Crystal	Symmetry	System	Theory	Remark	Result
niobium carbide (NbC)	Fm$\bar{3}$m	$\mathrm{N_{i}}$, another low-energy configuration, substitutional N on the C sublattice with the ejected C left off-lattice, N with 6 Nb and 1 C neighbors and 0.21 Å from the closest C site of the perfect crystal	r2SCAN	-	N LVM energy (lowest of 3 modes, fixed host) 48 meV; N vibrational energy ħω (middle of three modes, frozen host lattice) 50 meV; ħω_max of the three N modes (fixed host) 60 meV
HF$_2$⁻ attack on a Si(OH)$_3$-OSi(OH)$_2$F cluster representing SiO$_2$ with Si–O bond rupture in aqueous medium	-	with 3 extra explicit water molecules and 1 M etchant, via an associative route	LC-ωPBE-D3(BJ)/SMD//B3LYP-D4	this method missed its lab check	effective activation Gibbs energy at 25 °C (maximum rise above the lowest preceding minimum, reactants included) 52.6 kJ mol⁻¹; common logarithm of the transition-state theory (TST) rate per bond per second in 1 molar etchant at 25 °C 3.6
hydroxylated bixbyite In2O3(111), with 3.4 bridging OH per nm²	-	reaction O-H* + InMe2(dmp) → O-InMe2* + NMe2Pr (first ligand exchange; dmp = 3-dimethylaminopropyl), 1.78 nm² cell	r2SCAN+rVV10	-	d(H–C) at the TS (bond formed) 1.37 Å; d(In–O) at the TS (bond formed) 2.11 Å; TS bond length of the O–H bond that is cleaved 1.27 Å; TS bond length of the In–C bond that is cleaved 3.82 Å; TS bond length of the In–N bond that is cleaved 2.55 Å; minimum possible magnitude of the imaginary frequency at the saddle point 1212 cm⁻¹
Pca2₁ ZrO$_2$ with 6.25% Ga on cation sites, compensated by vacancies on 1.56% of O sites	-	biaxially strained (0%) (001) film, single Zr$_{30}$Ga$_2$O$_{63}$ SQS, coherent polarization reversal, O-crossing path through Pbcm (cation planes traversed)	r2SCAN+rVV10	not checked against measurements	ΔE$_{sw}$ (switching barrier) 128.8 meV per formula unit; ΔE between final and initial polarization states, E$_{final}$ − E$_{initial}$, with dopants kept on their original sites 10.1 meV per formula unit; half the switched polarization along c 71.6 μC cm⁻²